Formula  Space group  Functional  Remark  Energy of mixing from In5P3Sb2 and Al5P3Sb2 in the Cm structure [meV/atom]
ordered Al0.8In0.2P0.6Sb0.4  No. 8  DFT-PBE  -  12.45
ordered Al0.6In0.4P0.6Sb0.4  No. 8  MS2  doubtful: it includes the strain energy of another functional's geometry  22.25